Calculated properties

Within DD-RSH-CAM, the point defect Re_Y in trigonal YOF (remark: spin-orbit coupling matters here, and is left out; less sure for a partly filled d or f shell; the carriers may be the host's own; a charge may not be stable; the host's gap may be too wide) is found to have a transition level above valence band (+4/+3) of 1.92 eV, a transition level below conduction band (+4/+3) of 6.60 eV, a transition level above valence band (-3/-4) of 7.71 eV and a transition level below conduction band (-3/-4) of 0.81 eV.
Ordered Sn-for-In substitution (1 per 8 In sites) in InP (F-43m, #216) (neutral In7SnP8 supercell, space group F-43m) was studied in RPBE, where its mean lattice constant a (of the host's cell) equals 6.057 Å.